Simulation summary

crystal, system, functional, remark, pairing energy for Fermi energy at mid-gap (positive means attraction) [eV], pairing energy for Fermi energy at the conduction band edge (positive means attraction) [eV]
2H-molybdenum disulfide, complex of N replacing S and Se replacing S (N_S–Se_S), hybrid DFT (HSE06), N_S–Se_S(-1) has its parts in two layers, 0.03, 0.03